{"formula": "Ga₃Sc₂AlN₆", "sg": "P31m", "xc": "MACE-MPA-0 (machine-learned potential)", "volume per atom [Å3/atom]": 12}